Formula; Space group; System; Functional; Nuclear quadrupole coupling constant of ¹⁷O [MHz]; Atomic spin population (Voronoi partitioning) [electrons]
alpha-quartz SiO2; P3221; B replacing Si neighboring C replacing Si, charge 0, spin 1/2, about C1 symmetry, nucleus: O with 1 Si at 1.66 Å, with the most spin; r²SCAN on HSE06 geometries; -15.7; 0.917
monoclinic HfO2; -; Ti replacing Hf neighboring a H interstitial, charge 0, spin 1/2, about C1 symmetry, nucleus: O with 1 H at 0.99 Å, 1 Ti at 2.15 Å and 2 Hf at 2.18 to 2.25 Å, 2.15 Å from the atom with the most spin; r²SCAN on HSE06 geometries; -6.05; 0.007
α-Al2O3; -; Fe replacing Al, charge +2, spin 3/2, about C3 symmetry, nucleus: O with 4 Al at 1.84 to 2.00 Å, 3.48 Å from the atom with the most spin, mean of 3 alike; r²SCAN on HSE06 geometries; 2.03; 0.012